- bare WC(0001), ending in W, ordered monolayer of the carboxylic acid C5H10O2 (R-COOH → RCOO* + ½ H2, R = butyl), 4.55 molecules/nm², 1 per cell: rev-vdW-DF2 (remark: not checked against measurements; a carboxylate has bent over, and binds through its carbon too) reaction energy per molecule relative to the uncoated surface and gas-phase molecules (negative = favorable) -2.32 eV, area-normalized reaction energy with respect to the uncoated substrate and the vapor (negative values favorable) -10.6 eV/nm²
- H-passivated Si(111) surface with one H per top-layer Si, ordered monolayer of the alkene C13H27N (Si-H* + R-CH=CH2 → Si-CH2CH2R*, R = 11-aminoundecyl), 3.91 molecules/nm², 2 per cell: r²SCAN+rVV10 on rev-vdW-DF2 geometries (remark: not checked against measurements) reaction energy per molecule relative to the uncoated surface and gas-phase molecules (negative = favorable) -2.53 eV
- clean ruthenium (0001) surface, ordered monolayer of the carboxylic acid C19H38O2 (R-COOH → RCOO* + ½ H2, R = octadecyl), 5.29 molecules/nm², 1 per cell: BEEF-vdW on rev-vdW-DF2 geometries (remark: not checked against measurements) reaction energy per molecule relative to the uncoated surface and gas-phase molecules (negative = favorable) -2.25 eV, substrate workfunction (WF) before SAM deposition 5.23 eV
- bare Rh(111), ordered monolayer of the phosphonic acid C11H23O3P (R-PO(OH)2 → RPO3H* + ½ H2, R = undec-10-enyl), 4.6 molecules per nm², 2 per cell: optB88-vdW on rev-vdW-DF2 geometries (remark: not checked against measurements) reaction energy per molecule relative to the uncoated surface and gas-phase molecules (negative = favorable) -2.72 eV
- pristine RuO$_2$(110), ordered monolayer of the phosphonic acid C18H39O3P (R-PO(OH)2 → RPO3H* + H*, R = octadecyl, H* on a surface anion), 3.4 molecules/nm², 2 per cell: BEEF-vdW on rev-vdW-DF2 geometries (remark: not checked against measurements; r2SCAN+rVV10's magnetism here may be an artefact; a proton has passed between the heads, so the equation gives their average form; without spin, though the layer may be magnetic) reaction energy per molecule relative to the uncoated surface and gas-phase molecules (negative = favorable) -3.50 eV
- bare anatase TiO$_2$(101) slab, ordered monolayer of the phosphonic acid C7H9O3P (R-PO(OH)2 → RPO3H* + H*, R = benzyl, H* on a surface anion), 5.17 molecules/nm², 2 per cell: optB88-vdW on rev-vdW-DF2 geometries (remark: not checked against measurements; protons moved, so the layer isn't quite the equation's product) reaction energy per molecule relative to the uncoated surface and gas-phase molecules (negative = favorable) -2.27 eV
- bare monoclinic ZrO2(001), ordered monolayer of the amine C6H7N (R-NH2 → RNH2*, R = phenyl), 3.73 molecules per nm², 1 per cell: rev-vdW-DF2 (remark: not checked against measurements; the surface may rebuild to a lower form) reaction energy per molecule relative to the uncoated surface and gas-phase molecules (negative = favorable) -1.55 eV, area-normalized reaction energy with respect to the uncoated substrate and the vapor (negative values favorable) -5.8 eV/nm²
- bare rutile SnO2(110), ordered monolayer of the thiol C10H5F17S (R-SH → RS* + H*, R = 1H,1H,2H,2H-perfluorodecyl, H* on a surface anion), 2.33 molecules per nm², 1 per cell: BEEF-vdW on rev-vdW-DF2 geometries (remark: not checked against measurements; sensitive to the slab's thickness) reaction energy per molecule relative to the uncoated surface and gas-phase molecules (negative = favorable) -2.43 eV
- bare Pt(111), ordered monolayer of the alcohol C12H26O (R-OH → RO* + ½ H2, R = dodecyl), 4.28 molecules per nm², 2 per cell: rev-vdW-DF2 (remark: not checked against measurements) reaction energy per molecule relative to the uncoated surface and gas-phase molecules (negative = favorable) -0.54 eV, area-normalized reaction energy with respect to the uncoated substrate and the vapor (negative values favorable) -2.3 eV/nm², substrate workfunction (WF) before SAM deposition 5.99 eV
- clean gold (111) surface, ordered monolayer of the alcohol C4H10O (R-OH → RO* + ½ H2, R = butyl), 3.92 molecules/nm², 2 per cell: BEEF-vdW on rev-vdW-DF2 geometries (remark: not checked against measurements; without the herringbone reconstruction) reaction energy per molecule relative to the uncoated surface and gas-phase molecules (negative = favorable) 0.96 eV, substrate workfunction (WF) before SAM deposition 5.39 eV
- H-passivated Ge(111) surface with one H per top-layer Ge, ordered monolayer of the alkyne C20H38 (Ge-H* + R-C≡CH → Ge-CH=CHR*, R = octadecyl), 3.61 molecules/nm², 1 per cell: optB88-vdW on rev-vdW-DF2 geometries (remark: not checked against measurements) reaction energy per molecule relative to the uncoated surface and gas-phase molecules (negative = favorable) -4.03 eV
- bare Co(0001), ordered monolayer of the carboxylic acid C19H38O2 (R-COOH → RCOO* + ½ H2, R = octadecyl), 4.76 molecules per nm², 1 per cell: optB88-vdW on rev-vdW-DF2 geometries (remark: not checked against measurements) reaction energy per molecule relative to the uncoated surface and gas-phase molecules (negative = favorable) -3.22 eV